First-principles data

PBE+D3(BJ) predicts that Mo$_{3}$S$_{8}$Ta [P$\bar{6}$m2] (uniaxial ε_[0001] = +4.5%, ε$_{⊥}$ = 0) has a D(E) averaged from about 0.4 eV below to about 0.4 eV above E$_{F}$ of 0.174 states/eV per atom, an E$_{strain}$ of 5.464 meV/atom and a uniaxial stress (tension positive) of 1.919 GPa.